Formula & System & Method & Remark & Result \\
\hline
two H sitting in one O vacancy of amorphous InGaZnO$_4$ & - & DFT-HSE06 & a learned potential made the glass; not checked against measurements & standard deviation among sites of the energy per H to fill the vacancy from gaseous H$_2$, empty vacancy at q = 0, filled vacancy at q = 0, Fermi level at the conduction band edge 0.18 eV; standard deviation among sites of the energy per H to fill the vacancy from gaseous H$_2$, empty vacancy at q = +2, filled vacancy at q = 0, Fermi level at the conduction band edge 0.23 eV \\
model SiOCH: methylated a-SiO$_2$, 2.8 Si-CH$_3$ nm⁻², 1.4 OH nm⁻² & reaction Ru(chd)(CO)3 → Ru(chd)(CO)2* + CO (Ru(chd)(CO)3 = tricarbonyl(1,3-cyclohexadiene)ruthenium) at a full inhibitor layer of (dimethylamino)trimethylsilane (bound by SiMe3(NMe2) + H* → SiC3H9* + C2H7N; 0.7 per nm²), 1.45 nm² cell, gas at 10 Pa & transition-state theory on rev-vdW-DF2//r²SCAN+rVV10 & not checked against measurements; a product has no bond to the surface, and might desorb; one patch of a glass that a learned potential made; the slab may have a lower form; with estimated vibrations & common logarithm of the net per-site reaction rate in s⁻¹ at 150 °C, competition from other reactions ignored -16.2; common logarithm of the net per-site reaction rate in s⁻¹ at 250 °C, competition from other reactions ignored -13.4; common logarithm of the net per-site reaction rate in s⁻¹ at 350 °C, competition from other reactions ignored -11.4 \\